Calculated properties

1. B-type yttrium oxide, +2.25% uniaxial strain along [100]: LDA calculated energy gap 3.91 eV; vs experiment: unstrained Y2O3 (Ia-3): band gap = 5.6 eV (approximate value)
2. Mo3Pb (Pm-3n), on the lattice of Mo3Sn: WC calculated energy gap 0.00 eV
3. BaSr4O5 (C2/m): PBE0-1/3 calculated energy gap 5.88 eV
4. Cd2Zn5Te7 (R3m): r²SCAN+D3(BJ)-ATM calculated energy gap 1.35 eV
5. Sn3Si5 (R3m): r²SCAN calculated energy gap 0.22 eV
6. Al6P2AsSb3 (P3m1): LDA calculated energy gap 0.20 eV
7. Cd2STe (Pmn2_1), at 2 GPa: DD-PBE0 calculated energy gap 1.34 eV
8. IrSiSe (P2_1/c), on the lattice of IrSiTe: HSE calculated energy gap 1.40 eV